RPBE predicts that the (001) surface of SrCaSn2 [Pmma] has a RPBE-calculated hydrogen adsorption energy ΔE_H* of 0.101 eV, an E_ads of CO (RPBE) of -0.51 eV and a RPBE adsorption energy difference ΔE_H − ΔE_CO of 0.61 eV.